{"formula": "a-InGaZnO4 (low density, 5.24 g/cc)", "case": "H atom (neighbours Zn at 1.54 Å (which has 3 O), In at 2.31 Å (6 O); nearest O at 2.47 and 2.55 Å) at an O vacancy holding one H (charge 0; as H on metal; the missing O was bonded to 2 In and 1 Zn; nearest metals In at 1.8 Å, In at 1.9 Å, Zn at 2.2 Å, Zn at 2.5 Å and In at 3.5 Å)", "xc": "LAK on r²SCAN geometries", "remark": "a learned potential made the glass; this form is never the stable one in HSE06", "net s spin on the atom (in its PAW sphere) [electrons]": 0.002}